Computed values

Within GGA-PBE, matlockite-type BaFI (-1.5% uniaxial strain along [110]) is found to have a calculated band gap of 4.1 eV.